Calculations on a CoPt2Ni(11-20) slab [R-3m, No. 166] (d_slab = 5.3 Å) with DFT-HSE06 yield a net magnetic moment of 0.99 μB per atom.
Calculations on the (110) surface of FePd4 [I4/m] (8.6 Å film) with DFT-PBEsol yield a net magnetic moment of 0.91 μB per atom.
Calculations on VMn2Co [Fm-3m, No. 225] with DFT-r2SCAN (remark: doubtful) yield a net magnetic moment of 1.21 μB per atom.
With BLYP, we obtain for V2FeS4 [C2/m, No. 12] a net magnetic moment of 0.44 μB per atom.
With revTPSS, we obtain for CrSb3S8 [R-3m] a net magnetic moment of 0.15 μB per atom.
With DFT-PBEsol, we obtain for the (001) surface of SmRhO3 [Pnma] (8.0 Å film) a net magnetic moment of 1.00 μB per atom.
With DFT-PBEsol, we obtain for Fe4Co8InGa3 [Pm-3m, No. 221] a net magnetic moment of 1.26 μB per atom.
With HSE12s, we obtain for the (100) surface of Sr2MnO3F [P4/nmm] (7.6 Å film) (remark: not the ground state) a net magnetic moment of 0.57 μB per atom.
Calculations on a VO(001) slab [P4/nmm, No. 129] (d_slab = 8.9 Å) with LDA+SOC yield a net magnetic moment of 0.18 μB per atom.
Calculations on MnAu2Ga [Fm-3m, No. 225] with DFT (LDA) yield a net magnetic moment of 0.94 μB per atom.
With DFT-r2SCAN, we obtain for a MnFe3PtNi3(110) slab [P4mm, No. 99] (d_slab = 3.7 Å) a net magnetic moment of 2.06 μB per atom.
Calculations on a Mn2Fe3Co2(110) slab [C2/m, No. 12] (d_slab = 7.6 Å) with DFT-PBEsol yield a net magnetic moment of 1.92 μB per atom.
Calculations on Y6CoBr10 [P-1, No. 2] with DFT-PBEsol yield a net magnetic moment of 0.05 μB per atom.
With DFT-HSE06, we obtain for a Cs2MoOCl5(100) slab [I4mm, No. 107] (d_slab = 3.6 Å) a net magnetic moment of 0.11 μB per atom.
Calculations on a BaMnF4(010) slab [Cmc21, No. 36] (d_slab = 22.6 Å) with DFT-HSE06 (remark: not the ground state) yield a net magnetic moment of 0.83 μB per atom.
With DFT-r2SCAN, we obtain for a MgCrO3(0001) slab [R-3, No. 148] (d_slab = 9.1 Å) a net magnetic moment of 0.40 μB per atom.
Calculations on Ca3CrN3 [Cmcm, No. 63] with MS-B86bl yield a net magnetic moment of 0.14 μB per atom.
With DFT-PBEsol, we obtain for AgCoF4 [Cmmm, No. 65] (remark: not the ground state) a net magnetic moment of 0.65 μB per atom.
Calculations on a Ru2CoNi2Al3(11-20) slab [R3m, No. 160] (d_slab = 4.1 Å) with DFT-HSE06 yield a net magnetic moment of 0.52 μB per atom.
Calculations on Pd3Ni [P63/mmc, No. 194] with PBEsol+SOC yield a net magnetic moment of 0.47 μB per atom.
With DFT-r2SCAN, we obtain for a TiCrIrZn(110) slab [F-43m, No. 216] (d_slab = 4.3 Å) (remark: doubtful) a net magnetic moment of 0.86 μB per atom.
With DFT-HSE06, we obtain for Fe3Co5 [I4/mmm, No. 139] a net magnetic moment of 2.29 μB per atom.
Calculations on a L21 MnFe2Al(110) slab (d_slab = 7.9 Å) with r²SCAN+rVV10 (remark: not the ground state) yield a net magnetic moment of 1.86 μB per atom.
With DFT-r2SCAN, we obtain for a Fe5PtPdNi3(110) slab [P4mm, No. 99] (d_slab = 3.7 Å) a net magnetic moment of 1.88 μB per atom.
Calculations on TiVO4 [C2221, No. 20] with HSEsol yield a net magnetic moment of 0.17 μB per atom.
Calculations on a K2MnHgCl6(110) slab [P-1, No. 2] (d_slab = 10.8 Å) with r²SCAN+rVV10 (remark: not the ground state) yield a net magnetic moment of 0.50 μB per atom.
Calculations on a Mg5MnPt6(001) slab [Immm, No. 71] (d_slab = 12.4 Å) with DFT-PBEsol yield a net magnetic moment of 0.38 μB per atom.
With LDA+U, we obtain for NdIr2Ge2 [P4/nmm] a net magnetic moment of 0.62 μB per atom.
Calculations on CrCdO6I [P312, No. 149] with r²SCAN+rVV10 (remark: not the ground state) yield a net magnetic moment of 0.33 μB per atom.
Calculations on BaMnPtO6 [P312, No. 149] with PBEsol+SOC yield a net magnetic moment of 0.13 μB per atom.
With DFT-PBEsol, we obtain for the (110) surface of MoFe4 [I4/m] (18.0 Å film) a net magnetic moment of 1.70 μB per atom.
With HSEsol, we obtain for a 2D sheet of NpSe3 [P21/m, No. 11] (1 layer thick) a net magnetic moment of 0.75 μB per atom.